{"compound": "bare Cu(100) following bromine adsorption, 1.0 × 10¹⁴ cm⁻² Br added", "system": "reaction HBr(g) → Br(surface) + 1/2 H2(g), cell area 1.01 nm²", "method": "rev-vdW-DF2//r²SCAN+rVV10", "remark": "r2SCAN+rVV10 missed its lab check", "mean ΔE_rxn from zero up to this coverage [eV]": -1.53}
{"compound": "HfSiO4-on-silicon system with (001) substrate orientation", "system": "O atom (bonded to 1 Si at 1.61 Å and 1 Hf at 1.98 Å with an angle of 148°; 5.4 Å into the amorphous HfSiO4 from the interface) in a stack", "method": "PBEsol ΔSCF on HSE06 geometries", "remark": "atoms' shifts narrowly missed their lab check; one small model of the interface", "O 1s chemical shift from the average binding energy in the bulk-like region of the amorphous HfSiO4 [eV]": -0.55, "initial-state O 1s CLS (vs. a-HfSiO4 interior average) [eV]": -0.48, "O 1s binding-energy shift due to final-state effects (reference: average line inside the amorphous HfSiO4 film) [eV]": -0.07}
{"compound": "quartz (SiO2)", "space_group": "P3221, trigonal", "system": "Pt interstitial, M_tot = 0 μ_B at q = 0, M_tot = 1 μ_B at q = -1", "method": "HISS + one-dimensional multiphonon theory with HSE06 coupling", "remark": "one charge is never the lowest (negative U); one vibration describes it poorly; from an extrapolated curve; near or past the s-wave limit, so it only shows fast capture; such values missed their lab check badly, and real capture can be far faster", "electron trapping cross-section at 300 K, direct multiphonon mechanism, trap charge 0 before capture [cm²]": 1.4e-14}
{"compound": "neutral aqueous hydrolysis of SiF3-H at the Si–H bond", "system": "in neat water with 3 additional explicit waters, associative route", "method": "LC-ωPBE-D3(BJ)/SMD//B3LYP-D4", "remark": "this method missed its lab check; no saddle was found, so a constrained structure stands in for it; in ωB97M-V/SMD it lies below a neighboring minimum, so is no barrier from that side", "Gibbs free energy of the first transition state (Si-O bond formation) relative to the separated reactants at 25 °C [kJ/mol]": 24.3}
{"compound": "hydroxylated m-ZrO2(-111) at a bridging OH coverage of 4.5 nm⁻²", "system": "C atom (bonded to H and 2 C) of intact adsorbed hexafluoroacetylacetone (enol), surface coverage 0.75 nm⁻²", "method": "HSE06 ΔSCF on r²SCAN+rVV10 geometries", "remark": "its lab check passed, but had no case like this; at best metastable, as a reacted form is lower; a bond of the surface opens", "C 1s BE (vs. E_vac of the adsorbate-free surface, one-point calibration to experiment) [eV]": 289.73}
{"compound": "α-PbO2-type TiO2 with 2 Sr for Ti and 2 O vacancies in 8 formula units", "system": "lowest-energy configuration found, zero stress", "method": "GGA-PBEsol", "remark": "the same calculation in r2SCAN+rVV10 missed its lab check; the rutile cell is probably only metastable; the rutile cell is partly reconstructed; functionals give different forms of the rutile cell; the α-PbO2-type cell is probably only metastable; the α-PbO2-type cell is partly reconstructed; these methods wrongly put other TiO2 phases below rutile; the α-PbO2-type cell's phonons weren't tested", "energy with the rutile phase taken as zero [meV per formula unit]": 64.2}
{"compound": "gas-phase ion-pair dissociation e⁻ + SbHCl2 → SbHCl⁺ + Cl⁻ + e⁻", "method": "r²SCAN-D4//ωB97X-D3(BJ)", "remark": "not checked against measurements", "thermodynamic energy threshold E_thr at 0 K [eV]": 8.30}
{"compound": "clean Mo(110)", "system": "reaction MoO2(acac)2 → MoO(acac)2* + O* (MoO2(acac)2 = bis(acetylacetonato)dioxomolybdenum) at a full inhibitor layer of bis(dimethylamino)dimethylsilane (bound by SiMe2(NMe2)2 → SiC6H17N2* + ½ H2; 2.0 per nm²), supercell area of 1.54 nm²", "method": "rev-vdW-DF2//r²SCAN+rVV10", "remark": "not checked against measurements; from a constrained structure, not a true saddle; the inhibitors move aside, over an unknown barrier; the top may be a constrained point on the way into the layer", "TS energy relative to separated reactants [eV]": 0.34, "inhibitor-induced shift in transition-state energy (inhibited minus uninhibited surface, each at its best site) [eV]": 6.04}
{"compound": "zircon (ZrSiO4)", "system": "oxygen divacancy, net charge 0 e", "method": "r²SCAN", "remark": "the vacancy's electrons may be shared out unevenly", "net atomic charge from Bader analysis for one Si atom 0.9 Å from the center of the defect [e]": 0.93, "net atomic charge from Bader analysis for one Zr atom 1.9 Å from the center of the defect [e]": 2.44, "average partial charge from Bader analysis of 2 oxygen atoms 2.4 Å away from the defect center [e]": -1.47, "average partial charge from Bader analysis of 2 oxygen atoms 2.5 Å away from the defect center [e]": -1.50, "average partial charge from Bader analysis of 2 oxygen atoms 3.1 Å away from the defect center [e]": -1.50, "average partial charge from Bader analysis of 2 zirconium atoms 3.4 Å away from the defect center [e]": 2.60}
{"compound": "otherwise H-terminated Ge(001)-(2×1)", "system": "reaction SiH2CH3* → SiH* + CH4(g) (elimination from an adsorbed fragment; the group's CH3 leaves with one of its own H atoms) at the two atoms of one dimer (Ge-SiH2CH3 and Ge-H), surface supercell of 2.56 nm²", "method": "transition-state theory on r²SCAN+rVV10", "remark": "not checked against measurements", "log10 k (s⁻¹) for barrier crossing from the initial state of the path, 300 °C": -10.9, "log10 k (s⁻¹) for barrier crossing from the initial state of the path, 400 °C": -7.3, "log10 k (s⁻¹) for barrier crossing from the initial state of the path, 500 °C": -4.6}
{"compound": "amorphous HfO2 with a surface OH density of 6.7 nm⁻²", "system": "surface Hf atom (bonded to 6 O, and to 2 O of the adsorbate; 3.1 Å below the adsorbate-free surface's top heavy atom) beside reacted tBuCOOH (split into C5H9O2 (on Hf) and H (on O)), surface coverage 0.84 nm⁻²", "method": "HSE06 ΔSCF on r²SCAN+rVV10 geometries", "remark": "its lab check passed, but had no case like this; one small patch, and a learned potential made the glass; its calibration, in a metal, may not carry over; other products may be lower; less sure for a transition metal in a compound", "Hf 4f7/2 BE (vs. E_vac of the adsorbate-free surface, one-point calibration to experiment) [eV]": 20.93}
{"compound": "a-In–Ga–Zn–O with cation ratio In:Ga:Zn = 2:1:2", "system": "12 O atoms (those within 4 Å of the defect) at an O vacancy (charge 0; the missing O was bonded to 1 In and 2 Ga; nearest metals Ga at 1.6 Å, Ga at 1.6 Å, In at 2.7 Å, Ga at 3.2 Å and Zn at 3.3 Å)", "method": "r²SCAN", "remark": "not checked against measurements; a learned potential made the glass", "initial-state ⟨E_B(defect) − E_B(no defect)⟩ for the O 1s level of the same atoms [eV]": -0.05}
{"compound": "two-atom system of uncharged Cs and Au in free space", "system": "ΔE = E_pair − ΣE_atom, lowest electronic state identified", "method": "scalar-relativistic CCSD(T)", "remark": "not checked against measurements; less sure, as one determinant describes the pair poorly", "interaction energy at a separation of 0.8 Å [eV]": 914.3}
{"compound": "underdense amorphous InGaZnO4 of density 5.24 g/cm³", "system": "O atom (bonded to 1 In, 1 Ga and 1 Zn; 3.67 Å from the defect) at interstitial H (charge +1; as a hydroxyl; nearest metals In at 2.6 Å, In at 2.6 Å, In at 2.9 Å, Ga at 3.1 Å and In at 3.1 Å)", "method": "r²SCAN", "remark": "such values missed their lab check; a learned potential made the glass", "C_Q (e²qQ/h) of ¹⁷O [MHz]": 4.34, "EFG asymmetry parameter η": 0.40}
{"compound": "antipolar orthorhombic Hf0.5Zr0.5O2 (space group Pbca) with substitutional calcium at 3.12% of cation sites, charge-compensating vacancies at 1.56% of O sites and uncompensated vacancies at another 1.56% of O sites", "system": "zero external stress, random alloy modelled by one Zr16Hf15CaO62 SQS", "method": "LDA", "remark": "not checked against measurements", "calculated electronic band gap (counting any defect levels) [eV]": 1.2}
{"compound": "gaseous InBr⁺", "system": "doublet, cation of: indium monobromide", "method": "ωB97X-D3(BJ)", "internuclear separation R(In–Br) [Å]": 2.426}
{"compound": "gaseous SiCl(OMe)", "system": "name: chloro(methoxo)silicon", "method": "ωB97M-V without VV10//ωB97X-D3(BJ)", "remark": "not checked against measurements", "isotropic static electronic polarizability [Å3]": 9.02}
{"compound": "oxidative attack of H2O2 on the Ga–As bond of the Ga(OH)2(H2O)–AsH2 cluster model of GaAs in water", "system": "extra explicit H2O: 2, etchant: 1 mol/L, path: alternative to lowest found, mechanism: multistep oxidation", "method": "ωB97M-V/C-PCM//B3LYP-D4", "remark": "this method missed its lab check; probably too high, as this functional overestimates saddles with a long O-O bond; the metal has fewer neighbors than in many solids, so may react far more easily than its film; the metal may hold too few waters; ωB97M-V's barriers on metals are below measured ones", "ΔG‡ at 25 °C (maximum rise in G from the reactants or any prior minimum) [kJ/mol]": 120.2}
{"compound": "aqueous-phase reaction between H2O and Ta(O)(OH)2(NHTa(O)(OH)2) producing Ta(O)(OH)2(NH2) and Ta(O)(OH)3", "system": "1 M undissociated species in pure water, implicit solvent only", "method": "DLPNO-CCSD(T)/CBS//B3LYP-D4 plus ωB97M-V/SMD solvation", "remark": "checked against only a few measurements", "ΔG of reaction (25 °C) [kJ/mol]": -52.6}
{"compound": "the reaction Rh(CH2CHCHCH2)(Cp)* → Rh(CH2CHCCH2)(Cp)* + H* on Rh(111)", "method": "rev-vdW-DF2", "breaking C-H bond distance at the TS [Å]": 1.49, "magnitude of the imaginary frequency at the transition state in the rigid-slab approximation [cm-1]": 719, "q_ads(TS), net Bader charge [e]": -0.06, "zero-point energy contribution to the forward activation barrier [eV]": -0.17}
{"compound": "gas-phase reaction BH2Me → BHMe + H", "method": "a collision-limit estimate on ωB97M-V//PBE0-D3(BJ)", "remark": "not checked against measurements", "upper bound on log10(k∞/s⁻¹) at 200 °C": -31.8, "upper bound on log10(k∞/s⁻¹) at 300 °C": -23.3, "upper bound on log10(k∞/s⁻¹) at 400 °C": -17.4}
{"compound": "gaseous Ba(OH)2", "system": "name: dihydroxobarium", "method": "binary-encounter-Bethe (BEB) theory on Hartree-Fock orbitals with an ωB97M-V threshold", "remark": "not checked against measurements; too low, as an outer core shell is left out", "Maxwell-averaged electron ionisation rate coefficient ⟨σv⟩ at T_e = 2 eV [m³/s]": 4e-16, "Maxwell-averaged electron ionisation rate coefficient ⟨σv⟩ at T_e = 3 eV [m³/s]": 2.7e-15, "Maxwell-averaged electron ionisation rate coefficient ⟨σv⟩ at T_e = 5 eV [m³/s]": 1.5e-14, "Maxwell-averaged electron ionisation rate coefficient ⟨σv⟩ at T_e = 10 eV [m³/s]": 6.6e-14}
{"compound": "3-atom Cu cluster on Ru(0001), with a full layer of H in fcc hollows", "system": "putative global minimum, unreacted with the surface", "method": "r²SCAN+rVV10", "remark": "this method missed its lab check", "energy gain per atom on clustering of isolated adatoms (positive if clustering is favorable) [eV]": 0.44, "energy per atom above the bulk-metal reference [eV]": 0.89, "binding energy per atom relative to free atoms (positive = bound) [eV]": 3.25}
{"compound": "Zr2Si", "space_group": "I4/mcm, tetragonal", "system": "Si-site vacancy", "method": "LAK + defect scattering theory", "remark": "not checked against measurements", "Δρ_0,avg/c in the dilute limit [μΩ cm per at.%]": 17.6}